Computed values

formula, symmetry, method, result, measured
Cs₂LiCrCl₆, P-3m1, r2SCAN+rVV10, ρ 3.41 g/cm^3; energy relative to the most stable decomposition products -28 meV per atom; cohesive energy 3.57 eV atom⁻¹, -
RbAgO₂, Pmmm, r²SCAN, ρ 5.41 g/cm^3; cohesive energy 3.07 eV atom⁻¹, -
NaScS₂, R-3m, r²SCAN, ρ 2.73 g/cm^3; energy relative to the most stable decomposition products -168 meV per atom; cohesive energy 4.77 eV atom⁻¹, -
NaLu2NbO6, Pnnm, r²SCAN, ρ 6.98 g/cm^3; energy relative to the most stable decomposition products 45 meV per atom; cohesive energy 6.58 eV atom⁻¹, -
BaLaAlO₄, I4mm, r²SCAN, ρ 6.42 g/cm^3; energy relative to the most stable decomposition products 79 meV per atom; cohesive energy 6.32 eV atom⁻¹, -
Gd₂Mn₂I, Cmcm, r2SCAN+rVV10, ρ 7.17 g/cm^3; cohesive energy 3.80 eV atom⁻¹; density of states at the Fermi level 0.59 per eV per atom, -
VRuRhZn, F-43m, r²SCAN, ρ 10.05 g/cm^3; cohesive energy 4.92 eV atom⁻¹; density of states at the Fermi level 0.125 per eV per atom, -
Pb₂(SO₄)(S₂O₃), Cm, GGA-PBE, ρ 4.71 g/cm^3; energy relative to the most stable decomposition products 70 meV per atom; cohesive energy 4.29 eV atom⁻¹, -
PbGeTeO₆, P312, r2SCAN+rVV10, ρ 6.85 g/cm^3; energy relative to the most stable decomposition products -16 meV per atom; cohesive energy 4.47 eV atom⁻¹, -
BeIn₂Te₄, I-42m, GGA-PBE, ρ 4.71 g/cm^3; energy relative to the most stable decomposition products 93 meV per atom; cohesive energy 2.81 eV atom⁻¹, -
BaCaSnS₄, Ama2, GGA-PBE, ρ 3.55 g/cm^3; energy relative to the most stable decomposition products 24 meV per atom; cohesive energy 4.15 eV atom⁻¹, -
BaZnGeF6, P21/m, r2SCAN+rVV10, ρ 4.91 g/cm^3; cohesive energy 4.50 eV atom⁻¹, -
ClF₃, P1, r2SCAN+rVV10, ρ 2.50 g/cm^3; energy relative to the most stable decomposition products 40 meV per atom; cohesive energy 1.69 eV atom⁻¹, "ClF3 (solid, Pnma): density = 2.53 g/cm³ (153 K)"
RbTaSe3, R3m, r2SCAN+rVV10, ρ 5.95 g/cm^3; energy relative to the most stable decomposition products 56 meV per atom; cohesive energy 4.53 eV atom⁻¹, -
FePd₃B, Pnma, r²SCAN, ρ 9.52 g/cm^3; energy relative to the most stable decomposition products 148 meV per atom; cohesive energy 4.72 eV atom⁻¹; density of states at the Fermi level 0.45 per eV per atom, -
δ′-LiAl₃, -, r²SCAN, ρ 2.28 g/cm^3; energy relative to the most stable decomposition products 13 meV per atom; cohesive energy 3.17 eV atom⁻¹; density of states at the Fermi level 0.30 per eV per atom, -
K₂PtO₂, Immm, r2SCAN+rVV10, ρ 6.02 g/cm^3; energy relative to the most stable decomposition products 16 meV per atom; cohesive energy 3.96 eV atom⁻¹, -
SrSeO₃, Pnma, GGA-PBE, ρ 4.12 g/cm^3; energy relative to the most stable decomposition products 29 meV per atom; cohesive energy 4.59 eV atom⁻¹, -
ZnNi₂Co₂O₅, I4/mmm, r2SCAN+U, ρ 6.67 g/cm^3; energy relative to the most stable decomposition products 26 meV per atom, -
VReB2, Amm2, GGA-PBE, ρ 11.27 g/cm^3; energy relative to the most stable decomposition products 29 meV per atom; cohesive energy 7.00 eV atom⁻¹; density of states at the Fermi level 0.53 per eV per atom, -
OsPTe, P2₁/c, r²SCAN, ρ 10.25 g/cm^3; energy relative to the most stable decomposition products -54 meV per atom; cohesive energy 5.02 eV atom⁻¹, -
ScCo3Be2, P6/mmm, GGA-PBE, ρ 5.74 g/cm^3; energy relative to the most stable decomposition products 45 meV per atom; cohesive energy 4.71 eV atom⁻¹; density of states at the Fermi level 1.18 per eV per atom, -
BiV₂O₆, C2/m, r²SCAN, ρ 6.27 g/cm^3; energy relative to the most stable decomposition products 60 meV per atom; cohesive energy 5.42 eV atom⁻¹, -
fluorite-type FeF₂, -, GGA-PBE, ρ 4.65 g/cm^3; energy relative to the most stable decomposition products 172 meV per atom; cohesive energy 4.20 eV atom⁻¹, "FeF2 (P42/mnm): cohesive energy = 4.29 eV per atom (heats of formation); FeF2 (rutile, P42/mnm): density = 4.28 g/cm³"